Computed values

When rock-salt CaO in Fm-3m is calculated with MVS, the electron band mass is 0.56 m₀. Experimentally, CaO (phase not stated) has an electron mass of 0.5 m_e (700 K, Hall mobility).
We ran DFT-PBEsol on cubic CaGeO3 perovskite in Pm-3m and found that its electron band mass is 0.20 m₀.
When BaSrAu₂As₂ in P-3m1 (m/n superlattice, m = 1, n = 1) is calculated with DFT-PBEsol, the formation energy is -0.9 eV/atom.
When Cr₃Sn in Pm-3n is calculated with rVV10 (remark: doubtful: it includes the strain energy of another functional's geometry), the formation energy is 0.3 eV/atom.
We ran SevenNet-l3i5 (machine-learned potential) on NaLaNiCuAs₂ in P3m1 (m/n superlattice, m = 1, n = 1) and found that its Debye temperature from elastic constants is 244.1 K.
We ran hybrid DFT (HSE06) on Fe₂CoPt₂Ni in P4mm (remark: doubtful: it includes the strain energy of another functional's geometry) and found that its formation energy is -0.3 eV/atom.
We ran DFT (r2SCAN) on Ni₂Pd₂Si in Cmmm (m/n superlattice, m = 3, n = 3) and found that its volume is 13 Å3/atom.
When Ba₃STe₂ in P-3m1 is calculated with DFT (r2SCAN), the formation energy is -2.2 eV/atom.
When MnZnMo₂O₈ in P-1 (m/n superlattice, m = 2, n = 2) is calculated with DFT-PBEsol, the formation energy is -1.9 eV/atom.
When Ga₂Se₂S in I4₁md is calculated with DFT (LDA), the electron band mass is 0.20 m₀.
We ran DFT (r2SCAN) on PtAuIn₃ in P2/c (m/n superlattice, m = 2, n = 2) and found that its formation energy is -0.4 eV/atom.
When NaTaO₃ in R3c is calculated with vdW-DF3-opt2 (remark: doubtful), the harmonic mean of the directional hole effective masses is 5.182 m₀.